r2SCAN ΔSCF on r2SCAN+rVV10 geometries gives an N atom (in C12H33N4Ti; bonded to H, 2 C and Ti) of reacted Ti(NEtMe)4 (turned into C12H33N4Ti (with H from the slab, on O)) on α-cristobalite SiO₂(101) slab with single (Q3) silanols at a coverage of 4.9 nm⁻² (surface concentration Γ = 0.61 nm⁻²) (remark: its lab check passed, but had no case like this; other products may be lower) a BE(N 1s) relative to E_vac of the surface prior to adsorption (single-line experimental calibration) of 405.14 eV.
PBEsol ΔSCF on r2SCAN+rVV10 geometries gives an N atom (bonded to 2 C and Zr, and to Si of the surface) of intact adsorbed Zr(NMe2)4 on amorphous Si₃N₄ with NH₂ and NH surface densities of 4.3 and 4.3 nm⁻², respectively (surface concentration Γ = 0.86 nm⁻²) (remark: its lab check passed, but had no case like this; one small patch, and a learned potential made the glass; the surface is metastable, as it has a lower form; partly dissociated, with a bond stretched by over 18%; a bond of the surface opens) a BE(N 1s) relative to E_vac of the surface prior to adsorption (single-line experimental calibration) of 403.54 eV and a N 1s binding energy shift relative to the substrate peak of 2.37 eV.